DFT results

HSE06 on r2SCAN+rVV10 geometries run on the 180° domain wall on (10-10) in wurtzite Al0.583Ga0.417N, the zigzag inversion boundary IDB*, one random arrangement of 216 sites (remark: not checked against measurements) finished: domain-wall energy = 286 mJ/m², mean DW migration barrier, planar wall, per step = 565 mJ/m²